First-principles data

ωB97X-D3(BJ) predicts that the gas-phase reaction of Rh(CH$_{2}$CHCH$_{2}$)(CO) with Si$_{2}$H$_{6}$ giving the oxidative-addition product Rh(CH$_{2}$CHCH$_{2}$)(SiH$_{3}$)$_{2}$(CO) has a Hirshfeld stockholder charge of the first reactant's rhodium atom of 0.19 e, a reacting Si–Si bond distance in reactant 2 of 2.33 angstrom, a second-reactant Si–Si Mayer bond order for the bond that reacts of 0.95 and a q$_{Hirshfeld}$(Si) at the reaction site in reactant 2 of 0.2 e.

ωB97X-D3(BJ) gives the gas-phase oxidative addition RhCp(CO) + SiH2Cl2 → Rh(SiH2Cl)CpCl(CO) a Hirshfeld stockholder charge of the first reactant's rhodium atom of 0.22 e, a length of the reacting Si–Cl bond in the second reactant of 2.04 angstrom, a Mayer bond order (MBO) of the reactive Si–Cl bond in the second reactant of 1.18 and a q(Si) (Hirshfeld, second reactant) of 0.35 e.

ωB97X-D3(BJ) predicts that the gas-phase oxidative addition RhCp + HCl → RhHCpCl has a Hirshfeld stockholder charge of the first reactant's rhodium atom of 0.23 e, a length of the reacting Cl–H bond in the second reactant of 1.28 angstrom, a Mayer bond order (MBO) of the reactive Cl–H bond in the second reactant of 0.99 and a q(Cl) (Hirshfeld, second reactant) of -0.13 e.